When a lone Pt atom adsorbed on Ag(111) with both in-plane lattice constants expanded by 3% is calculated with r2SCAN+rVV10, the distance to the closest Ag atom at the energetically most favorable site is 2.60 Å, the vertical distance above the outermost atom of the clean surface, at the minimum-energy site is 1.80 Å, the net atomic charge from Bader analysis at the most stable site is -0.45 e, the absolute Hirshfeld spin moment of the adatom at its most stable site is 0.00 μ_B and the hcp-site energy referenced to the fcc site is 0.054 eV.